Computed values

titanium trialuminide in No. 139, Sb_Al center, lowest of the nonequivalent sites, elemental-reference or zero-vacancy-energy bounds for the rich limits, equilibrium with other compounds disregarded by RPBE on r2SCAN geometries (remark: not checked against measurements) -> defect formation energy of dissolved Sb, Ti-rich chemical potentials, bulk Sb reference -0.16 eV, defect formation energy of dissolved Sb, Al-rich chemical potentials, bulk Sb reference 0.36 eV
an extra Ru atom in amorphous Y2O3, charge 0, mean over cells' lowest sites by DD-PBE0 on r2SCAN geometries (remark: not checked against measurements; a learned potential made the glass; the glass settled further in some cells) -> formation energy with μ_Ru set to the energy of an isolated Ru atom -2.35 eV
IrSi in Pnma, I trapped at a vacancy of Si, I next to 6 Ir and 4 Si, including the vacancy's formation, I taken from I2 gas, removed Si referred to the pure element by PBEsol on rescaled r2SCAN geometries (remark: not checked against measurements) -> E_sol (no ZPE) 3.85 eV, E_sol incl. r2SCAN ZPE 3.88 eV
dititanium nitride in No. 136, B bound to the Ti vacancy, vacancy creation plus B insertion beside 1 N, B₂H₆ dissociating to supply B and give off H₂, removed Ti at the pure element's chemical potential by DFT (r2SCAN) (remark: not checked against measurements) -> E_sol (no ZPE) 4.31 eV, ZPE-corrected solution energy 3.96 eV
AlMo₃ in No. 223, Mn_Al center, rich limits from the elemental reference phases or the onset of spontaneous vacancy formation, neglecting secondary compound phases by DFT (r2SCAN) (remark: not checked against measurements) -> defect formation energy of dissolved Mn, Mo-rich chemical potentials, bulk Mn reference 0.24 eV, defect formation energy of dissolved Mn, Al-rich chemical potentials, bulk Mn reference 1.27 eV
Mo_i in a-C:H with 36 at.% H, q = 0, ensemble mean over amorphous models, lowest-energy site in each by r2SCAN+rVV10 on r2SCAN geometries (remark: not checked against measurements; the glass is a bond-switching model; an electronic state is unsure) -> solution energy with respect to elemental bulk Mo 1.85 eV
an extra La atom in amorphous Y2Si2O7, charge +1, Fermi level at mid-gap, mean over cells' lowest sites by DFT (r2SCAN) (remark: not checked against measurements; a learned potential made the glass) -> solution energy with respect to elemental bulk La -2.54 eV, formation energy with μ_La set to the energy of an isolated La atom -6.46 eV
Ti2AlC in P63/mmc, Ca on Ti's site by DFT (r2SCAN) (remark: not checked against measurements) -> solution energy of Ca relative to bulk Ca and bulk Ti 3.20 eV
Ni3Al in Pm-3m, interstitial I, most stable site, I taken from HI with release of H2 by RPBE on rescaled r2SCAN geometries (remark: not checked against measurements; run without spin, though r2SCAN would give the crystal moments; the lowest interstitial has a host atom off its site, which may take a high barrier to reach; in the undisturbed crystal it would dissolve less, bind to vacancies much more strongly and perhaps move faster; the small cell strains the interstitial, raising its energy) -> E_sol (no ZPE) 6.11 eV, E_sol incl. r2SCAN ZPE 6.14 eV
an extra B atom in amorphous Ti42Si8N50, relaxed from the largest voids, mean over sites by RPBE on r2SCAN geometries (remark: not checked against measurements; a learned potential made the glass) -> solution energy with respect to elemental bulk B 0.27 eV
tungsten mononitride in No. 221, Os_W center, rich limits from the elemental reference phases or the onset of spontaneous vacancy formation, neglecting secondary compound phases by optB86b-vdW on r2SCAN geometries (remark: not checked against measurements) -> defect formation energy of dissolved Os, W-rich chemical potentials, bulk Os reference 1.74 eV, defect formation energy of dissolved Os, N-rich chemical potentials, bulk Os reference 0.66 eV
ruthenium monosilicide in No. 221, Ge_Si center by PBEsol on r2SCAN geometries (remark: not checked against measurements) -> solution energy of Ge relative to bulk Ge and bulk Si 0.94 eV
NbAl3 in I4/mmm, B trapped at a vacancy of Nb, B next to 4 Al and 1 Nb, including the vacancy's formation, B taken from α-rhombohedral B, removed Nb referred to the pure element by DFT (r2SCAN) (remark: not checked against measurements; a site further from the vacancy may bind it more) -> E_sol (no ZPE) 4.70 eV
molybdenum monocarbide in No. 187, Reᵢ center by PBEsol on r2SCAN geometries (remark: not checked against measurements; it pushes an atom of Mo off its site) -> Re defect formation energy (reference: elemental bulk Re) 9.01 eV
Al₃Ni₂ in No. 164, Pd_Ni center, rich limits from the elemental reference phases or the onset of spontaneous vacancy formation, neglecting secondary compound phases by PBEsol on r2SCAN geometries (remark: not checked against measurements) -> defect formation energy of dissolved Pd, Ni-rich chemical potentials, bulk Pd reference -0.22 eV, defect formation energy of dissolved Pd, Al-rich chemical potentials, bulk Pd reference -1.77 eV
tantalum nitride in No. 189, Sn_N center by optB86b-vdW on r2SCAN geometries (remark: not checked against measurements; may not be converged with the cell's size) -> Sn impurity formation energy, referenced to bulk Sn and N₂ 11.31 eV
N₃Nb₄ in No. 139, Na_Nb center, lowest of the nonequivalent sites, elemental-reference or zero-vacancy-energy bounds for the rich limits, equilibrium with other compounds disregarded by PBEsol on r2SCAN geometries (remark: not checked against measurements) -> defect formation energy of dissolved Na, Nb-rich chemical potentials, bulk Na reference 1.81 eV, defect formation energy of dissolved Na, N-rich chemical potentials, bulk Na reference -0.23 eV
platinum dialuminide in No. 225, W_Al center, rich limits from the elemental reference phases or the onset of spontaneous vacancy formation, neglecting secondary compound phases by DFT (r2SCAN) (remark: not checked against measurements) -> defect formation energy of dissolved W, Pt-rich chemical potentials, bulk W reference 1.29 eV, defect formation energy of dissolved W, Al-rich chemical potentials, bulk W reference 2.74 eV
titanium monosilicide in No. 62, Cu_Si center, rich limits from the elemental reference phases or the onset of spontaneous vacancy formation, neglecting secondary compound phases by optB86b-vdW on r2SCAN geometries (remark: not checked against measurements) -> defect formation energy of dissolved Cu, Ti-rich chemical potentials, bulk Cu reference -0.27 eV, defect formation energy of dissolved Cu, Si-rich chemical potentials, bulk Cu reference 1.28 eV
niobium disilicide in No. 180, Mo_Nb center by optB86b-vdW on r2SCAN geometries (remark: not checked against measurements) -> solution energy of Mo relative to bulk Mo and bulk Nb 0.40 eV
an extra Ti atom in amorphous Cu50Zr50, relaxed from the largest voids, mean over sites by RPBE on r2SCAN geometries (remark: not checked against measurements; a learned potential made the glass) -> solution energy with respect to elemental bulk Ti 0.56 eV, transition-state solution energy for the easiest hop, relative to bulk titanium 1.20 eV
NbC in Fm-3m, F trapped at a vacancy of C, F next to 6 Nb and 12 C, including the vacancy's formation, F taken from HF with release of H2, removed C referred to the pure element by RPBE on rescaled r2SCAN geometries (remark: not checked against measurements; the defect's cell may have distorted, which slightly raises its energy) -> E_sol (no ZPE) 0.72 eV, E_sol incl. r2SCAN ZPE 0.65 eV
a-SiO₂ (low density) containing one interstitial Mo atom, total charge +1, EF halfway between the band edges, sample mean over cells with the metal at each cell's lowest-energy site by r2SCAN+rVV10 on r2SCAN geometries (remark: not checked against measurements; the glass is a bond-switching model) -> solution energy with respect to elemental bulk Mo 4.32 eV, formation energy with μ_Mo set to the energy of an isolated Mo atom -1.67 eV
nickel disilicide in No. 225, Pd_Ni center by PBEsol on r2SCAN geometries (remark: not checked against measurements) -> solution energy of Pd relative to bulk Pd and bulk Ni 0.72 eV